{"formula": "O₄WZn", "sg": "C2/c", "case": "(010) face, outermost layer 2 O, subsurface Zn", "xc": "r2SCAN+rVV10", "calculated surface bandgap Eg [eV]": 3.52}
{"formula": "Ag₂Ba₂CoO₂Se₂", "sg": "I4/mmm", "case": "(001) face, outermost layer a half layer of Ag, subsurface Se", "xc": "r²SCAN", "calculated surface bandgap Eg [eV]": 1.21}
{"formula": "Al4(P2S6)3", "sg": "C2", "case": "(001) surface, ending in 9 S over 3 P", "xc": "r2SCAN+rVV10", "calculated surface bandgap Eg [eV]": 2.55}
{"formula": "O₃SeSr", "sg": "Pnma", "case": "(011) face, outermost layer O, subsurface Sr", "xc": "r²SCAN", "calculated surface bandgap Eg [eV]": 4.19}
{"formula": "MnS₄Y₂", "sg": "Cmc2₁", "case": "(130) face, outermost layer S, subsurface Y and S", "xc": "r²SCAN", "calculated surface bandgap Eg [eV]": 1.26}
{"formula": "orthorhombic perovskite O₃SrZr", "sg": "Pnma", "case": "(100) face, outermost layer 2 O, subsurface SrO", "xc": "r²SCAN", "calculated surface bandgap Eg [eV]": 3.87}
{"formula": "Sb₂Te₃", "sg": "P3̄m1", "case": "(011̄3) face, outermost layer Te, subsurface Sb", "xc": "r2SCAN+rVV10", "calculated surface bandgap Eg [eV]": 0.36}
{"formula": "C₁₆H₂₀CoN₁₄S₂", "sg": "P1̄", "case": "(101) face, outermost layer S, subsurface H, a half layer of H₄N₂, 2 C, C₂HN and H", "xc": "r2SCAN+rVV10", "calculated surface bandgap Eg [eV]": 1.53}
{"formula": "Bi₂Li₈O₁₀Pd", "sg": "C2/m", "case": "(001) face, outermost layer Li, subsurface O", "xc": "r²SCAN", "calculated surface bandgap Eg [eV]": 1.50}
{"formula": "Sr2Ca2SbAsO", "sg": "I4mm", "case": "(110) surface, ending in half a plane of Ca over Sr2SbAsO", "xc": "r2SCAN+rVV10", "calculated surface bandgap Eg [eV]": 1.29}
{"formula": "MgO₆Sr₂Te", "sg": "C2/m", "case": "(201̄) face, outermost layer a half layer of Mg, subsurface SrO₂", "xc": "r²SCAN", "calculated surface bandgap Eg [eV]": 3.16}
{"formula": "BiO₉Ta₃", "sg": "P2₁/m", "case": "(001) face, outermost layer 2 O, subsurface Bi", "xc": "r²SCAN", "calculated surface bandgap Eg [eV]": 3.42}
{"formula": "Hg₃S₄Tl₂", "sg": "C2/c", "case": "(201̄) face, outermost layer S, subsurface Hg and Tl", "xc": "r2SCAN+rVV10", "calculated surface bandgap Eg [eV]": 1.77}
{"formula": "CrO₆TeY", "sg": "P3̄1c", "case": "(101̄0) face, outermost layer Cr (out of CrTe), subsurface a half layer of O, a half layer of O, Te (out of CrTe) and Y₂O₄", "xc": "r2SCAN+U", "calculated surface bandgap Eg [eV]": 2.05}
{"formula": "N₄Ta₂Zn", "sg": "Fd3̄m", "case": "(110) face, outermost layer a half layer of Ta, subsurface N", "xc": "r²SCAN", "calculated surface bandgap Eg [eV]": 0.56}
{"formula": "zincblende AlP", "sg": "F4̄3m", "case": "(110) face, outermost layer AlP, subsurface AlP", "xc": "r²SCAN", "calculated surface bandgap Eg [eV]": 1.52}
{"formula": "AgFeS₂", "sg": "I4̄2d", "case": "(101) face, outermost layer a half layer of S, subsurface Fe", "xc": "r²SCAN", "calculated surface bandgap Eg [eV]": 0.41}
{"formula": "CaCuP2O7", "sg": "P21/c", "case": "(001) surface, ending in half a plane of O over P, O, O, half a plane of O and Cu", "xc": "r²SCAN", "calculated surface bandgap Eg [eV]": 0.88}
{"formula": "(H3O)CdCl3", "sg": "Pnma", "case": "(101) surface, ending in Cl over 2 Cl", "xc": "r2SCAN+rVV10", "calculated surface bandgap Eg [eV]": 4.14}
{"formula": "pinchite (Cl₂Hg₅O₄)", "case": "(010) face, outermost layer a half layer of Hg, subsurface Cl", "xc": "r²SCAN", "calculated surface bandgap Eg [eV]": 0.38}
{"formula": "InIrO₆Sr₂", "sg": "P2₁/c", "case": "(010) face, outermost layer O, subsurface O", "xc": "r²SCAN", "calculated surface bandgap Eg [eV]": 0.25}
{"formula": "alpha-C₃Mg₂", "case": "(011) face, outermost layer Mg, subsurface C", "xc": "r²SCAN", "calculated surface bandgap Eg [eV]": 1.98}
{"formula": "BiO₆Ru₂", "sg": "P3̄1m", "case": "(101̄1) face, outermost layer O, subsurface O and Ru", "xc": "r²SCAN", "calculated surface bandgap Eg [eV]": 0.00}
{"formula": "CuAuF4", "sg": "P-1", "case": "(001) surface, ending in Au over F", "xc": "r²SCAN", "calculated surface bandgap Eg [eV]": 0.70}
{"formula": "Ba2TaO5", "sg": "Pnma", "case": "(100) surface, ending in BaO2 over O, Ta and Ba", "xc": "r²SCAN", "calculated surface bandgap Eg [eV]": 0.77}
{"formula": "M'-O₄TaY", "sg": "P2/c", "case": "(010) face, outermost layer 2 O, subsurface Y", "xc": "r²SCAN", "calculated surface bandgap Eg [eV]": 4.59}
{"formula": "BaS2O7", "sg": "P-1", "case": "(001) surface, ending in half a plane of Ba over 3 O", "xc": "r²SCAN", "calculated surface bandgap Eg [eV]": 5.81}
{"formula": "LaMnN₂", "sg": "Pmmn", "case": "(100) face, outermost layer LaMnN₂, subsurface LaMnN₂", "xc": "r²SCAN", "calculated surface bandgap Eg [eV]": 0.47}
{"formula": "Co(VO)2(PO4)2", "sg": "P21/c", "case": "(010) surface, ending in half a plane of O over V", "xc": "r2SCAN+U", "calculated surface bandgap Eg [eV]": 1.77}
{"formula": "Ba₂NiO₆Te", "sg": "R3̄m", "case": "(112̄0) face, outermost layer 2 O, subsurface Ba₂NiTeO₂", "xc": "r2SCAN+U", "calculated surface bandgap Eg [eV]": 2.77}
{"formula": "Na2TeO3", "sg": "P21/c", "case": "(001) surface, ending in O (out of NaO2) over Te (out of TeO), O (out of TeO), NaO (out of NaO2), Na, Na, NaO2, TeO, TeO, NaO2 and Na", "xc": "r²SCAN", "calculated surface bandgap Eg [eV]": 3.69}
{"formula": "MgMnO₆Si₂", "sg": "C2/c", "case": "(001) face, outermost layer O, subsurface O and SiO", "xc": "r2SCAN+U", "calculated surface bandgap Eg [eV]": 2.89}